Simulation summary

## B/Ru(10-11), 1.5 B atoms/nm², most stable site
rev-vdW-DF2 results
remark: this method missed its lab check on pure metals
adsorption energy (B taken from gaseous BH3 minus 3/2 H2, negative if exothermic): -2.23 eV

## α-cristobalite SiO2(101) with 4.9 single silanols per nm², reaction La-O-H* + TiCl4 → La-O-TiCl3* + HCl (next cycle's ligand exchange; following O-H* + LaCp3 → O-La(C5H5)2* + CpH and then O-La(C5H5)2* + H2O → O-La(C5H5)(OH)* + CpH and then O-La(C5H5)(OH)* + H2O → O-La(OH)2* + CpH; the grafted La is bonded to two O and two OH of the surface), 1.63 nm² cell
r2SCAN+rVV10 results
remark: the starting surface has a lower form
H-Cl distance at the transition state (a bond that the reaction forms): 1.61 Å
Ti-O distance at the transition state (a bond that the reaction forms): 1.77 Å
O-H distance at the transition state (a bond that the reaction breaks): 1.15 Å
Ti-Cl distance at the transition state (a bond that the reaction breaks): 3.26 Å

## amorphous In-Ga-Zn oxide (In:Ga:Zn = 2:3:1), Ga atom (bonded to 5 O; 3.58 Å from the defect) at interstitial H (charge -1; as H on metal; nearest metals Zn at 1.6 Å, Zn at 1.8 Å, In at 2.6 Å, Ga at 3.1 Å and Ga at 3.4 Å)
r2SCAN results
remark: not checked against measurements; a learned potential made the glass; usually not the lowest form at this charge; includes a lasting rearrangement of the glass; without the cell's charged background, about 0.2 eV higher per unit of positive charge; with the core hole its sign may differ
initial-state Ga 1s binding-energy shift (relative to its element's mean in the defect-free film): -0.05 eV
initial-state Ga 1s binding-energy shift (relative to the same atom without the defect): 0.10 eV

## BN (F-43m), Mg atom occupying a B lattice site, charge +1, spin 1, about C3v symmetry, nucleus: B with 4 N at 1.51 to 1.58 Å, 1.51 Å from the atom with the most spin, mean of 3 alike
HSE06 results
remark: probably depends on the cell's size; in a test radical the isotropic part was over 25% off the all-electron value
principal ¹¹B hyperfine value (smallest in size): -5.88 MHz
principal ¹¹B hyperfine value (middle in size): -6.96 MHz
principal ¹¹B hyperfine value (largest in size): -7.94 MHz
core-polarization part of the isotropic ¹¹B hyperfine coupling: 0.40 MHz

## decomposition of surface-bound MoO2Cl2 to surface-bound MoOCl2 and O on Mo(321) with 12.6 coadsorbed NH per nm², 1.11 nm² cell
harmonic transition-state theory on optB88-vdW//rev-vdW-DF2 results
remark: the same calculation in rev-vdW-DF2 missed its lab check on clean surfaces' barriers; a bond is so stretched that an adsorbate may be little more than its pieces; it may split as it lands; the barrier may be far too high, as the path may not begin at the reactant's lowest pose; the layer rearranges into a higher form than its reference, and a lower one may exist; the barrier may be far too high, as the top wasn't joined to the reactant; no saddle, as the path falls straight to the products; may be too fast, as any rise to the separated fragments isn't counted
log10 of the forward rate constant in s⁻¹ (200 °C): 5.8
log10 of the forward rate constant in s⁻¹ (300 °C): 7.0
log10 of the forward rate constant in s⁻¹ (400 °C): 7.8

## adsorbed aluminum cluster of 6 atoms on clean TaC(100), unreacted with the surface
r2SCAN+rVV10 results
remark: this method missed its lab check
energy of the heaped or upright form less the flat-lying form: 0.08 eV

## sapphire (Al2O3), Zn atom occupying an Al lattice site neighboring interstitial H, net spin 2 μB at charge +2 and 1 μB at charge +1
DD-r2SCAN results
remark: it has rearranged away from the named sites; such values missed their lab check
vertical emission energy if radiative (electron capture at charge +2): 7.01 eV
vertical photoionization energy (hole release from charge +2): 3.13 eV

## (0001) surface of AlN with three fluorine atoms for every four outermost aluminum atoms, surface Al atom (bonded to 3 N; 1.9 Å below the adsorbate-free surface's top heavy atom) beside intact adsorbed ZnEt2, coverage 1.00 per nm²
r2SCAN ΔSCF on r2SCAN+rVV10 geometries results
remark: its lab check passed, but had no case like this; the slab has an unscreened polarization field; the slab's own field lowers the top's lines by roughly 0.55 eV against the substrate's; at best metastable, as a reacted form is lower; a bond of the surface opens
core-level Al 2p3/2 binding-energy shift (relative to the substrate's own line): 0.71 eV
initial-state part of the Al 2p3/2 shift (relative to the substrate's own line): 0.59 eV

## MgO (Fm-3m), Ni diffusing interstitially, path: the lowest for long-range travel, charge +2
r2SCAN results
remark: a rival form or path lies close; the supercell may bias an open shell's anisotropy; not checked against measurements
migration barrier at a hydrostatic volume change of -1.5%: 0.336 eV
migration barrier at a hydrostatic volume change of +1.5%: 0.323 eV
migration barrier at -2% biaxial strain in the (001) plane in the most favourable orientation: 0.259 eV
migration barrier at -1% strain under uniaxial stress along [110] in the most favourable orientation: 0.292 eV
migration barrier at +1% strain under uniaxial stress along [110] in the most favourable orientation: 0.224 eV

## Pca2₁ Hf0.75Zr0.25O2 with 6.25% Ge on the cation sites, stress-free, one quasi-random Hf23Zr7Ge2O64 cell, lowest unconstrained path found for polarization reversal in 32 formula units
r2SCAN+rVV10 results
volume per cation site (at the transition state): 33.42 Å³
calculated band gap (at the transition state): 4.66 eV

## antipolar orthorhombic (Pbca) Hf0.5Zr0.5O2 with Ga on 9.38% of the cation sites and P on 9.38% of the cation sites, stress-free, one quasi-random Hf13Zr13Ga3P3O64 cell
r2SCAN+rVV10 results
mean Bader charge of Ga: 2.00 e
mean Bader charge of Hf: 2.73 e
mean Bader charge of Zr: 2.68 e
mean Bader charge of P: 3.82 e
mean Bader charge of O: -1.37 e

## clean CoSi2(111) surface with Si–Co–Si trilayer termination, surface Si atom (bonded to 3 Co and Si, and to Co of the adsorbate; 0.1 Å above the adsorbate-free surface's top heavy atom) beside intact adsorbed Co2(CO)8, coverage 0.91 per nm²
r2SCAN+rVV10 results
remark: at best metastable, as a reacted form is lower
shortest bond length Si-Co: 2.26 Å
longest bond length Si-Co: 2.31 Å
bond length Si-Si: 2.60 Å
bond length Si-Co (to the adsorbate): 2.41 Å

## beta-Ga2O3 (C2/m), vanadium atom occupying a Ga lattice site, in its lowest form at each charge
r2SCAN results
remark: not checked against measurements
lowest principal value of the elastic dipole (positive if it expands the crystal) (charge +2, Fermi level at the valence band top): 0.5 eV
middle principal value of the elastic dipole (positive if it expands the crystal) (charge +2, Fermi level at the valence band top): 2.3 eV
highest principal value of the elastic dipole (positive if it expands the crystal) (charge +2, Fermi level at the valence band top): 3.1 eV

## zinc-blende GaAs (F-43m), interstitial Ta, charge +2, 3 unpaired electrons, no free-carrier scattering, 1e20 defects/cm³, 300 K, relaxation-time approximation
PBEsol (partly with r2SCAN force constants) + T-matrix and Boltzmann transport results
remark: the same calculation in r2SCAN missed its lab check on dopants that give free carriers; the defect's scattering is probably a little low; leaves out scattering by the defect's spin or reorientation
phonon frequency (below which 50% of the heat is carried): 1.2 THz
phonon mean free path (below which 50% of the heat is carried): 200 nm

## Si(100)-(2×1) passivated with one H per dimer atom (two per dimer), etch step Cl2(g) → Cl (held as an anion, near the surface but with no covalent bond to it) + Cl (on its neighbour Si), with the surface's Si-Si parted (the first reaction of Cl2 near the Si-Si back bond of (*Si)2(*SiH)SiCl), 1.18 nm² cell
HSE06-D3(BJ)//r2SCAN+rVV10 with a CCSD(T) cluster correction results
remark: not checked against measurements; a structure isn't fully relaxed
adsorption energy before reaction (negative if bound): -0.29 eV
reaction energy (from the separated reactants to the product): 0.89 eV

## hydroxylated monoclinic ZrO2(-111) surface (4.5 bridging OH/nm²), surface Zr atom (bonded to 6 O; 1.8 Å below the adsorbate-free surface's top heavy atom) beside intact adsorbed Ta(NMe2)5, coverage 0.75 per nm²
PBEsol ΔSCF on r2SCAN+rVV10 geometries results
remark: its lab check passed, but had no case like this; its calibration, in a metal, may not carry over; at best metastable, as a reacted form is lower; a bond of the surface opens; less sure, as electrons probably drifted into a level that the hole pulls down; less sure for a transition metal in a compound
core-level Zr 3d5/2 binding energy (from the vacuum level of the adsorbate-free surface, calibrated to one measured line): 185.80 eV

## TiN (Fm-3m), open step (edge ∥ [11-2]) on the (111) surface (Ti termination), unreconstructed, one layer high, from the vicinal (153) surface with terraces 4.5 Å wide, lowest-energy edge termination in PBEsol at midway chemical potentials, whose least coordinated atom is Ti with 3 neighbours, with 1 more N atom per period than the crystal and its terraces would have, for the Ti atom with 5 neighbours within 2.53 Å
PBEsol results
outward displacement from the bulk site (normal to the vicinal surface): -0.07 Å
mean change in its bond lengths from the bulk: -1.0 %
centre of its occupied d states (relative to the Fermi level): -3.29 eV

## layered hexagonal AlN alloyed with Mg and Si (8.33% and 8.33% of the cation sublattice, respectively), flat layers imposed, clamped to the wurtzite phase's (0001) plane at +1% biaxial strain, one quasi-random Al40Mg4Si4N48 cell
r2SCAN results
remark: not checked against measurements
lattice constant a: 3.144 Å
lattice constant c: 4.361 Å

## reaction Al(CH3CH(CH2)CH3)3(g) + NiCp(NO)(g) → NiAl(s) + 4/5 CpH(g) + CH3CH(CH3)CH3(g) + 2 CH3C(CH2)CH3(g) + CO(g) + 3/5 H2(g) + 1/2 N2(g)
rev-vdW-DF2 results
remark: this method missed its lab check, putting depositions too far uphill
electronic reaction energy: -1.43 eV
reaction free energy with each gas at 1 bar (200 °C): -4.56 eV
reaction free energy with each gas at 1 bar (300 °C): -5.14 eV
reaction free energy with each gas at 1 bar (400 °C): -5.72 eV

## Co (Fm-3m), in tension along [110], other stresses relaxed
RPBE results
true tensile stress (at 1% tensile strain): 2.46 GPa
true tensile stress (at 2.5% tensile strain): 5.48 GPa
true tensile stress (at 5% tensile strain): 8.72 GPa

## C-doped InN (P63mc, 1.39% of In sites substituted, 4.5×10²⁰ cm⁻³), periodic array of neutral dopants, at the undoped r2SCAN lattice, site symmetry m, no spin-orbit coupling
LAK on r2SCAN geometries results
remark: not checked against measurements
shift on doping of the lowest level into which the conduction band edge splits: -0.077 eV
spectral weight of the lowest level into which the conduction band edge splits: 73 %
shift on doping of the second-lowest level into which the conduction band edge splits: 0.032 eV
spectral weight of the second-lowest level into which the conduction band edge splits: 23 %

## Rh(C2H4)/Rh(100)
rev-vdW-DF2 results
remark: this method missed its lab check
formation energy (against Rh(s), CH4(g) and H2(g)): 1.65 eV

## bare, unpassivated amorphous HfO2, O atom (bonded to H and C, and to Hf of the surface; donating an H bond to O) of intact adsorbed EtOH, coverage 0.84 per nm²
r2SCAN ΔSCF on r2SCAN+rVV10 geometries results
remark: its lab check passed, but had no case like this; one small patch, and a learned potential made the glass; at best metastable, as a reacted form is lower
core-level O 1s binding energy (from the vacuum level of the adsorbate-free surface, calibrated to one measured line): 537.87 eV
core-level O 1s binding-energy shift (relative to the substrate's own line): 2.26 eV
initial-state part of the O 1s shift (relative to the substrate's own line): 1.22 eV
final-state (screening) part of the O 1s shift (relative to the substrate's own line): 1.04 eV

## amorphous InGa3Zn2O8 capped with amorphous Al2O3, O atom (bonded to 3 Al at 1.77 to 1.85 Å; 3.2 Å from the defect's centre; 3.5 Å into the amorphous Al2O3 from the interface) at an O vacancy (charge +2; 1.2 Å into the amorphous Al2O3 from the interface) in a stack
HSE06 ΔSCF results
remark: atoms' shifts narrowly missed their lab check; one small model of the interface; includes a wider rearrangement of the stack; atoms move off their sites
core-level O 1s binding-energy shift (relative to the same atom without the defect): 1.14 eV